When the (10-10) surface of MgSc2N (P63/mmc) (13.9 Å film) is calculated with r2SCAN, the ⟨dNN⟩ is 2.416 Å, the vertical distance between the film's topmost and bottommost nuclei is 12.65 Å and the shortest nearest-neighbor distance is 2.110 Å.
We ran r2SCAN+SOC on a Si-on-Ga substitution (Si_Ga) in Zr3Ru4Ga (#166) (1 in 4) and found that its DOS near EF (about ±0.4 eV) is 0.346 states/eV per atom.
When Ir2CuO6 (#136) is calculated with PBEsol, the DOS near EF (about ±0.4 eV) is 0.670 states/eV per atom, the GH is 68.40 GPa, the VRH-averaged elastic modulus E is 187.5 GPa, the elastic stiffness coefficient c11 is 259.1 GPa, the elastic stiffness coefficient c12 is 233.8 GPa and the elastic stiffness coefficient c13 is 189.8 GPa.
When Y4BiTe3 (#65) is calculated with r2SCAN, the DOS near EF (about ±0.4 eV) is 0.517 states/eV per atom.
When Zn5S2SeTe2 (I-4m2) is calculated with HSE06, the lattice parameter a is 4.094 Å, the unit cell dimension c is 28.64 Å, the ρ_calc is 5.017 g/cm^3, the ⟨dNN⟩ is 2.473 Å and the shortest nearest-neighbor distance is 2.401 Å.
When a (10-10)-oriented film of MgSc3In2 (about 9 Å thick ({211} on the underlying cubic axes)) is calculated with v2-sregTM, the calculated band-gap energy is 0.00 eV.
We ran vdW-DF-C09 on neutral Ir on the W site (Ir_W) (site 3 of 5) in W5MoIr5Cu (#6) (24-atom cell, from the pure elements) (remark: doubtful: it includes the strain energy of another functional's geometry) and found that its E_form is -0.11 eV.
When the neutral H interstitial (H_i) in Y2PdGa7 (#99) (30-atom cell, from the pure elements) is calculated with PBEsol, the E_form is 0.61 eV.
When ordered PbS0.2Se0.4Te0.4(010) (#12) (4.4 Å film) is calculated with WC, the calculated direct gap Eg,dir is 1.455 eV.
When AuNi3Sn3(010) (#8) (4.0 Å film) is calculated with HSE06 (remark: doubtful: it includes the strain energy of another functional's geometry), the surface energy per unit area is 1.18 J m⁻².
When ordered Nb0.5Ta1.5C (#12) is calculated with r2SCAN, the E_f is -0.70 eV atom⁻¹.
We ran r2SCAN+rVV10 on Cu substituting for Rh in Rh2Pd (I4/mmm) (1 in 18) and found that its energy of substitution is 0.06 eV.
When CuIn2Se3Cl (#8) is calculated with HSE06, the calculated band-gap energy is 1.32 eV.
We ran PBEsol on a neutral Au vacancy (V_Au) (site 2 of 4) in Ba2Au5Ge3 (#115) (30-atom cell) and found that its DOS near EF (about ±0.4 eV) is 0.365 states/eV per atom.
We ran r2SCAN+SOC on BaMgSiS4 (#11) and found that its calculated widest DOS gap near the Fermi level EF is 2.978 eV and its calculated energy gap between occupied and unoccupied states is 2.978 eV.
We ran PET-OMat-S (machine-learned potential) on a neutral Sr vacancy (V_Sr) (next to 6 Pt) in Sr4Pt3Ga (#25) (32-atom cell, from the pure elements) and found that its E_form is 2.84 eV.
When rutile HfO2(001) (8.0 Å film) is calculated with r2SCAN, the ⟨dNN⟩ is 1.989 Å, the vertical distance between the film's topmost and bottommost nuclei is 6.368 Å and the shortest nearest-neighbor distance is 1.938 Å.
We ran MEAM (force field) on the (110) surface of Co2Pt3 (I4/mmm) (5.7 Å film) and found that its surface energy per unit area is 2.34 J m⁻².
We ran r2SCAN on Au2Ag(100) (#62) (8.7 Å film) (remark: doubtful) and found that its DOS near EF (about ±0.2 eV) is 0.268 states/eV per atom.
We ran HSE06 on Ti2MoNi(110) (#123) (8.7 Å film) and found that its E_vac − EF is 4.20 eV.
We ran GAM on Fe2PtPd(110) (#123) (9.5 Å film) and found that its E_vac − EF is 4.44 eV.
When a P-on-Se substitution (P_Se) (site 4 of 4) in ordered PtS0.25SeTe0.75 (#1) (1 in 8) is calculated with rVV10, the energy of substitution is 0.27 eV.
We ran r2SCAN on a Co-on-Ni substitution (Co_Ni) in NiHfP2 (#129) (1 in 8) and found that its lattice parameter a is 3.575 Å, its unit cell dimension c is 8.857 Å, its ⟨dNN⟩ (dopant site, 8-fold coordination) is 2.398 Å and its ΔV/V (per-atom volumes) is 0.051 %.
We ran HSE06 on MnFeS3(100) (#11) (11.1 Å film) and found that its DOS near EF (about ±0.2 eV) is 0.091 states/eV per atom, its spin polarization near EF is 77.30 % and its largest on-site spin moment is 3.645 Bohr magnetons.
We ran HISS on Mg4NiCu2(0001) (#166) (21.0 Å film) and found that its calculated band-gap energy is 0.00 eV.
When an Ir-on-Co substitution (Ir_Co) (8-fold site) in Co3Cu2Al8 (#65) (1 in 6) is calculated with LDA (remark: doubtful: it includes the strain energy of another functional's geometry), the energy of substitution is -0.82 eV.
We ran PBEsol on a neutral N vacancy (V_N) (4-fold site) in Li4Sr3Ge2N6 (#12) (45-atom cell) and found that its total spin magnetic moment of the cell is 1 Bohr magnetons.
When MnCoPdAu6 (#8) is calculated with r2SCAN, the Mn–neighbour distance averaged over the 12 closest atoms is 2.849 Å and the Co–neighbour distance averaged over the 12 closest atoms is 2.840 Å.
We ran MACE-MPA-0+D3(BJ) (machine-learned potential) on Ga2GeO5 (#58) and found that its E_f is -1.99 eV atom⁻¹.
When a sheet of WMoSSe3 (P21/m) (1 layer) is calculated with HSE06@PBE (remark: doubtful), the ionization potential is 5.63 eV.
We ran PBEsol on Mg2La8In(001) (#12) (22.8 Å film) and found that its DOS near EF (about ±0.2 eV) is 1.205 states/eV per atom.
We ran rMS-RPBEl on a (101)-oriented film of CrAl4 (about 12 Å thick ({215} on the underlying tetragonal axes), with In for the outermost Al) (remark: doubtful) and found that its E_vac − EF is 4.10 eV.